Mg2PtSn [P63/mmc, no. 194], (0001) facet, 12.6 Å film; r2SCAN meta-GGA; mean nearest-neighbor separation: 2.715 Å; separation of the film's two opposite outermost atomic planes: 11.20 Å; separation of the closest pair of atoms: 2.663 Å
Cd6SSe4Te [C2], (100) surface, 6.5 Å film; HSE06 hybrid DFT; mean nearest-neighbor separation: 2.588 Å; separation of the film's two opposite outermost atomic planes: 4.646 Å; separation of the closest pair of atoms: 2.520 Å
LaHfAs2 [R-3m, no. 166], (11-20) facet, 10.0 Å film; r2SCAN meta-GGA; mean nearest-neighbor separation: 2.722 Å; separation of the film's two opposite outermost atomic planes: 8.258 Å; separation of the closest pair of atoms: 2.541 Å
alpha-cristobalite germanium(IV) oxide, (101) facet, 12.3 Å film; HSE06 hybrid DFT; mean nearest-neighbor separation: 1.755 Å; separation of the film's two opposite outermost atomic planes: 9.049 Å; separation of the closest pair of atoms: 1.724 Å